Al6Ge5 in #167, ruthenium incorporated on the aluminum sublattice, sublattice concentration 1/24 by AM05 (remark: doubtful: it includes the strain energy of another functional's geometry) => substitutional energy 0.70 eV